DFT results

optB86b-vdW gives a bilayer of MoSSe (Se-Mo-S from the bottom) on WSe2 in AbA AcA stacking (stacking order: bottom → top, anions: uppercase, in-plane lattices: strained to match) (remark: not checked against measurements; sensitive to the choice of valence shells) an energy measured from that of the AbA BaB registry of 71.56 meV per unit cell and a vertical distance between the nearest atomic planes of adjacent layers of 3.767 Å.
r2SCAN+rVV10 gives a bilayer of MoSSe (S-Mo-Se from the bottom) with its upper layer shifted 5/6 of the cell's long diagonal from AbA AcA stacking (sites lettered from the bottom, anions in capitals, AbA BaB is at 1/3) (remark: not checked against measurements) an energy measured from that of the AbA BaB registry of 48.20 meV per unit cell, a vertical distance between the nearest atomic planes of adjacent layers of 3.534 Å and a Δφ (electrostatic potential in vacuum, above minus below) of 1408.4 mV.